cobalt gallium germanide (Co2GaGe) [Fm-3m, #225] by DFT-r2SCAN => bulk modulus 182 GPa